Pt (Fm-3m), N trapped at a vacancy / RPBE on rescaled r2SCAN geometries (remark: not checked against measurements; run without spin, though r2SCAN would give the crystal moments; a site further from the vacancy may bind it more) / log10 of the vacancies per host atom needed to trap half of the N (100 °C) -2.1 / log10 of the vacancies per host atom needed to trap half of the N (400 °C) -1.7 / log10 of the vacancies per host atom needed to trap half of the N (800 °C) -1.5
Ni (Fm-3m), N trapped at a vacancy, ferromagnetic / r2SCAN on rescaled RPBE geometries (remark: not checked against measurements; this functional tends to overestimate metals' moments) / log10 of the vacancies per host atom needed to trap half of the N (100 °C) -7.6 / log10 of the vacancies per host atom needed to trap half of the N (400 °C) -4.6 / log10 of the vacancies per host atom needed to trap half of the N (800 °C) -3.2
AlTi (P4/mmm), N trapped at a vacancy of Al / PBEsol on rescaled r2SCAN geometries (remark: not checked against measurements; run without spin, though r2SCAN would give the crystal moments) / log10 of the vacancies per host atom needed to trap half of the N (100 °C) -9.3 / log10 of the vacancies per host atom needed to trap half of the N (400 °C) -5.4 / log10 of the vacancies per host atom needed to trap half of the N (800 °C) -3.6
Al<sub>3</sub>Ru<sub>2</sub> (I4/mmm), N trapped at a vacancy of Al, the lowest of the inequivalent Al sites / PBEsol on rescaled r2SCAN geometries (remark: not checked against measurements) / log10 of the vacancies per host atom needed to trap half of the N (100 °C) -12.4 / log10 of the vacancies per host atom needed to trap half of the N (400 °C) -7.1 / log10 of the vacancies per host atom needed to trap half of the N (800 °C) -4.7
TiSi (Pnma), N trapped at a vacancy of Si / RPBE on rescaled r2SCAN geometries (remark: not checked against measurements) / log10 of the vacancies per host atom needed to trap half of the N (100 °C) -32.3 / log10 of the vacancies per host atom needed to trap half of the N (400 °C) -17.9 / log10 of the vacancies per host atom needed to trap half of the N (800 °C) -11.3